Calculations on the band of the rock of CH3 bonded to C (mixed with the C-C stretch of CH2 bonded to C and Si; skeletal bend at Si bonded to C and three O; the lower in wavenumber of 2 such; one mode per cell) at the reacting site after the step O-H* + Si(nPr)(OMe)3 → O-Si(nPr)(OMe)2* + MeOH on amorphous SiO2 surface carrying 4.1 × 10¹⁴ OH/cm² (1.5 nm² per periodic cell) with rev-vdW-DF2 (remark: not checked against measurements; one small patch, and a learned potential made the glass; the product may have lower forms) yield an infrared intensity (per cell, field normal to the surface) of 4.5 km/mol.